First-principles data

PBEsol+DMFT gives Zr₂MoAg (P4/mmm) a highest long-lived on-site d-electron moment in the paramagnetic (PM) phase of 0.105 μB, a max. d-shell μ$_{inst}$ of 1.710 μB and a mass enhancement factor of 1.035.
PBEsol+DMFT gives Ta2V3 (Fmmm) (at 4 GPa) a highest long-lived on-site d-electron moment in the paramagnetic (PM) phase of 0.336 μB, a max. d-shell μ$_{inst}$ of 1.905 μB and a mass enhancement factor of 1.235.
PBEsol+DMFT gives Ti4MoNi (P4/mmm) a highest long-lived on-site d-electron moment in the paramagnetic (PM) phase of 0.226 μB, a max. d-shell μ$_{inst}$ of 1.757 μB and a mass enhancement factor of 1.212.
PBEsol+DMFT predicts that B20 RuSi (-3% biaxial strain in the (111) plane) has a highest long-lived on-site d-electron moment in the paramagnetic (PM) phase of 0.096 μB and a max. d-shell μ$_{inst}$ of 1.415 μB.